First-principles data

According to DFT-PBEsol, the Se_N defect in CN2O2Yb2 (P-3m1, trigonal) (1 in 8) has a substitution energy of 1.40 eV. At the PET-OMat-S (machine-learned potential) level, Se substituting for Cu in CuBS2 (I-42d) (1 in 8) shows a substitution energy of 3.53 eV. According to MACE-MPA-0 (machine-learned potential), Zr substituting for Y in Y2ScAlN4 (C2/m) (1 in 8) has a substitution energy of -0.61 eV. According to vdW-DF2, Sb substituting for Te in Mo3S3Se2Te (P3m1) (1 in 4) has a substitution energy of 0.72 eV.